Crystal; System; Method; Theoretical E_g (at the transition state) [eV]
wurtzite Al0.75Sc0.25N with Ga on 16.7% of the cation sites; (0001) film at +1% biaxial strain, one quasi-random Al28Sc12Ga8N48 cell, lowest unconstrained path found for polarization reversal in 48 formula units; HSE06 on r2SCAN+rVV10 geometries; 4.15